Simulation summary

Q: What does DFT-r2SCAN give for C4Hf2NbSc (P2/m, no. 10)?
A: The volume is 12.1 Å³ per atom.

Task: estimate the MACE-MPA-0 (machine-learned potential) result for Au2B2CU (I4/mmm, no. 139).
Answer: bulk modulus 167 GPa

Task: estimate the DFT-r2SCAN result for AlCo6 (R-3, no. 148) (at a pressure of 1.5 GPa).
Answer: volume 11.2 Å³ per atom

Q: What does optB86b-vdW give for Pd2CuSn (Pmmm) (at 4 GPa)?
A: The computed band gap is 0.00 eV.